PBEsol on HSE06 geometries run on diamond cubic Si (Fd-3m), Ga on Si's site next to interstitial Fe, charge +1, spin 2, about Cs symmetry, nucleus: Si with 4 Si at 2.36 to 2.40 Å and 1 Fe at 2.89 Å, 2.89 Å from the atom with the most spin, mean of 2 alike finished: spin density integrated over the atom's Voronoi cell = 0.012 electrons
r²SCAN on HSE06 geometries run on 4H-SiC (P63mc), O on C's site, 4H polytype, charge +1, spin 1/2, on the hexagonal site of C, about Cs symmetry, nucleus: C with 4 Si at 1.85 to 1.88 Å, 1.85 Å from the atom with the most spin finished: spin density integrated over the atom's Voronoi cell = 0.034 electrons